LDA+U, by the generalised Bloch theorem predicts that Na6Li2Co5MnW6O28 (Cm, No. 8) has a spin-spiral period length 2π/q via the generalized Bloch theorem (GBT) of 9 angstrom.